DFT results

Mg₂NiO₄ (magnesium nickel oxide) [Imma]; r2SCAN+U; effective mass of electrons along the crystallographic a axis 0.83 m0; electron effective mass along b 1.1 m0; effective electron mass in the c direction 1.7 m0